DFT results

Formula  Space group  Case  lab value  Method  Remark  Result
FeIn  P6/mmm, No. 191  -  -  PBEsol  -  density of electronic states g(E) within roughly 0.2 eV on either side of the Fermi level 0.704 states/eV per atom; spin polarization P close to the Fermi level -43.02 %; largest on-site spin moment 2.051 μB
MoRuNiAl  F-43m, No. 216  -  -  HISS  -  density of electronic states g(E) within roughly 0.2 eV on either side of the Fermi level 0.293 states/eV per atom; spin polarization P close to the Fermi level 99.93 %; largest on-site spin moment 1.449 μB
NbWPt2  Pmmm, No. 47  -  -  PBEsol  -  density of electronic states g(E) within roughly 0.2 eV on either side of the Fermi level 0.757 states/eV per atom; mean Fermi velocity ⟨vF⟩ 4.050 10⁵ m/s; G_VRH 144.7 GPa; E_VRH 372.1 GPa; isotropically averaged Drude plasma energy 6.111 eV; orientationally averaged ρλ figure of merit 7.841 10⁻¹⁶ Ω m²
Zr3MnO  Pm-3m, No. 221  uniaxial [110] strain of -3%  -  LDA  -  density of electronic states g(E) within roughly 0.2 eV on either side of the Fermi level 0.925 states/eV per atom; spin polarization P close to the Fermi level -13.72 %; largest on-site spin moment 3.121 μB
Mg2ScCu  F-43m, No. 216  lattice fixed to that of Mg2ScPd  -  rev-vdW-DF2  -  density of electronic states g(E) within roughly 0.2 eV on either side of the Fermi level 0.592 states/eV per atom; mean Fermi velocity ⟨vF⟩ 4.260 10⁵ m/s
Rh2CoAl3  P4/mmm, No. 123  -  -  HSE06  -  density of electronic states g(E) within roughly 0.2 eV on either side of the Fermi level 0.187 states/eV per atom; spin polarization P close to the Fermi level 29.07 %; G_VRH 111.4 GPa; E_VRH 277.2 GPa; elastic constant C11 346.3 GPa; elastic constant C12 99.60 GPa
La2GaNiB2N2  P-4m2, No. 115  -  -  SCAN  -  density of electronic states g(E) within roughly 0.2 eV on either side of the Fermi level 0.309 states/eV per atom
CoCu2In2  P3m1, No. 156  P = 16 GPa  -  WC  -  density of electronic states g(E) within roughly 0.2 eV on either side of the Fermi level 0.657 states/eV per atom; largest on-site spin moment 0.000 μB
LaRhAs  P6_3/mmc, No. 194  -  -  rev-vdW-DF2  -  density of electronic states g(E) within roughly 0.2 eV on either side of the Fermi level 1.013 states/eV per atom
MnRh  Pm-3m, No. 221  -  MnRh (tetragonal CuAu (L1_0) type, P4/mmm): ordered moment = 2.3 μB (for Mn, 77 K, neutron diffraction)  r²SCAN  -  density of electronic states g(E) within roughly 0.2 eV on either side of the Fermi level 0.817 states/eV per atom; mean Fermi velocity ⟨vF⟩ 4.076 10⁵ m/s; spin polarization P close to the Fermi level 68.15 %; largest on-site spin moment 3.763 μB
MnFePtGa  F-43m, No. 216  -  -  TM  -  density of electronic states g(E) within roughly 0.2 eV on either side of the Fermi level 0.662 states/eV per atom; mean Fermi velocity ⟨vF⟩ 1.986 10⁵ m/s; spin polarization P close to the Fermi level 66.58 %; largest on-site spin moment 3.012 μB
SrYGa  I4/mmm, No. 139  -  -  BEEF-vdW  -  density of electronic states g(E) within roughly 0.2 eV on either side of the Fermi level 0.438 states/eV per atom
La2CoRh2Ni  C2/m  +1.6% uniaxial strain along [010], other dimensions held  -  r²SCAN  -  density of electronic states g(E) within roughly 0.2 eV on either side of the Fermi level 0.731 states/eV per atom; ΔE vs. the undeformed cell 2.448 meV/atom; uniaxial normal stress (compression negative) 2.774 GPa
Hf4AgZn  P4/mmm  -  -  rMS-RPBEl  -  density of electronic states g(E) within roughly 0.2 eV on either side of the Fermi level 0.600 states/eV per atom
Ti6InSn2  P-62m, No. 189  -  -  HSE12s  -  density of electronic states g(E) within roughly 0.2 eV on either side of the Fermi level 0.567 states/eV per atom
TaWZr2C4  P2/m, No. 10  -  -  HSE06  -  density of electronic states g(E) within roughly 0.2 eV on either side of the Fermi level 0.245 states/eV per atom
HfFeNiSi2  I-4m2  -0.8% uniaxial strain along [001]  -  PBEsol  -  density of electronic states g(E) within roughly 0.2 eV on either side of the Fermi level 0.591 states/eV per atom; ΔE vs. the undeformed cell 0.759 meV/atom; uniaxial normal stress (compression negative) -1.977 GPa
Au2In2BiSb  R3m  -  -  PBEsol  -  density of electronic states g(E) within roughly 0.2 eV on either side of the Fermi level 0.397 states/eV per atom; G_VRH 12.56 GPa; E_VRH 35.66 GPa; elastic constant C11 91.65 GPa; elastic constant C12 65.58 GPa; elastic constant C13 64.25 GPa
In2B3Sb5  R3m, No. 160  -  -  HSE06  doubtful  density of electronic states g(E) within roughly 0.2 eV on either side of the Fermi level 0.356 states/eV per atom
LaScPt2Zn  I-4m2, No. 119  lattice fixed to that of SrScPt2Zn  -  r2SCAN+SOC  -  density of electronic states g(E) within roughly 0.2 eV on either side of the Fermi level 0.689 states/eV per atom
HfNbC  R3m  -  -  optB88-vdW  -  density of electronic states g(E) within roughly 0.2 eV on either side of the Fermi level 0.693 states/eV per atom; mean Fermi velocity ⟨vF⟩ 3.642 10⁵ m/s
NbRh3  Pm-3m  -1.5% biaxial strain in the (110) plane  -  HSE12  -  density of electronic states g(E) within roughly 0.2 eV on either side of the Fermi level 0.305 states/eV per atom; mean Fermi velocity ⟨vF⟩ 7.677 10⁵ m/s; ΔE vs. the undeformed cell 12.77 meV/atom; direction-averaged in-plane stress σip (positive for tension) -9.901 GPa
Ti2AgZn  I4/mmm  -  -  LDA  -  density of electronic states g(E) within roughly 0.2 eV on either side of the Fermi level 1.170 states/eV per atom; mean Fermi velocity ⟨vF⟩ 3.641 10⁵ m/s
SrPtAl  P-62m, No. 189  -  -  PBEsol  -  density of electronic states g(E) within roughly 0.2 eV on either side of the Fermi level 0.492 states/eV per atom; G_VRH 29.82 GPa; E_VRH 79.53 GPa; elastic constant C11 101.1 GPa; elastic constant C12 63.77 GPa; elastic constant C13 62.68 GPa
HfMo5Ge2  P-4m2, No. 115  -  -  optB88-vdW  -  density of electronic states g(E) within roughly 0.2 eV on either side of the Fermi level 0.505 states/eV per atom
ScPtCu  Cmcm  -  -  HSE03  -  density of electronic states g(E) within roughly 0.2 eV on either side of the Fermi level 0.499 states/eV per atom
MgNiIn  I4mm, No. 107  lattice fixed to that of MgPtIn  -  r2SCAN+rVV10  -  density of electronic states g(E) within roughly 0.2 eV on either side of the Fermi level 0.435 states/eV per atom; mean Fermi velocity ⟨vF⟩ 6.440 10⁵ m/s
palladium monogermanide (PdGe)  P2_13, No. 198  lattice fixed to that of NiGe  -  LDA  doubtful: the average over energy may be far from the value at the Fermi level itself, and can even change the other way  density of electronic states g(E) within roughly 0.2 eV on either side of the Fermi level 0.249 states/eV per atom
BaAu2Ga2  I4/mmm  +2.25% uniaxial strain along [001], other dimensions held  -  HSE12  -  density of electronic states g(E) within roughly 0.2 eV on either side of the Fermi level 0.420 states/eV per atom; ΔE vs. the undeformed cell 2.283 meV/atom; uniaxial normal stress (compression negative) 1.363 GPa
Ca2PdZnP2  P-6m2, No. 187  -  -  MS1  -  density of electronic states g(E) within roughly 0.2 eV on either side of the Fermi level 0.393 states/eV per atom
SrZnAgSn2  I-4m2  -  -  MS0  -  density of electronic states g(E) within roughly 0.2 eV on either side of the Fermi level 0.235 states/eV per atom
Ta4W5  P-3m1, No. 164  -  -  LDA  -  density of electronic states g(E) within roughly 0.2 eV on either side of the Fermi level 0.547 states/eV per atom